Computed values

[DFT-r2SCAN] CsHf2(AsO4)3 [R-3c]: hole effective mass in the ab plane = 11 mₑ, hole effective mass along the c axis = 10 mₑ
[DFT-r2SCAN] Ba3Lu2O6 [I4/mmm]: hole effective mass in the ab plane = 1.3 mₑ
[r²SCAN+rVV10] In2Sn2S5 [C2/m]: hole mass mh at 14 degrees from [10−1] = 0.14 mₑ, hole mass 34° off the ab-plane normal = 0.34 mₑ, effective hole mass parallel to b = 1.0 mₑ
[r²SCAN+U] MnIn2GeO6 [R3]: hole effective mass in the ab plane = 5.2 mₑ, hole effective mass along the c axis = 5.5 mₑ
[DFT-r2SCAN] Ca5Mo2N7 [P-1]: mh* (4° from a) = 2.6 mₑ, hole effective mass mh* at 2° from [010] = 6.2 mₑ, hole mass 4° off the ab-plane normal = 22 mₑ
[DFT-r2SCAN] paracostibite cobalt sulfoantimonide: hole effective mass along the c axis = 0.36 mₑ, effective mass of holes in the a direction = 0.78 mₑ, effective hole mass parallel to b = 1.2 mₑ
[r²SCAN+U] Co2Ti3Sb(PO4)6 [P1]: hole effective mass mh* at 13° from [010] = 49 mₑ
[r²SCAN+rVV10] KNaGa2Cl8 [R-3]: hole effective mass in the ab plane = 14 mₑ, hole effective mass along the c axis = 12 mₑ